Simulation summary

- a-SiO2 with 4.1 surface OH sites per nm², etch step (*O)3Si(OH) + H2O(g) + NH3(g) → (*O)2Si(OH)2 + *OH + NH3(g) (H2O breaking the Si-O back bond, with NH3 as the proton's relay), at the Si that starts bonded to O at 1.59, O at 1.62, O at 1.64 and O at 1.65 Å, whose 1.62 Å bond breaks, 1.45 nm² cell: r2SCAN+rVV10 (remark: not checked against measurements; a better way to the gas may need less; one patch of a glass that a learned potential made; one site of one small amorphous model; the surface is metastable, as it has a lower form) desorption energy of the gaseous product 0.84 eV